{"formula": "clean TiN(100)", "case": "reaction IMe → C5H8N2* (in which its C bonds to the surface's N; IMe = 1,3-dimethylimidazol-2-ylidene), 1.16 nm² cell", "xc": "r2SCAN+rVV10", "d(C–N) of the new bond in the product [Å]": 1.46}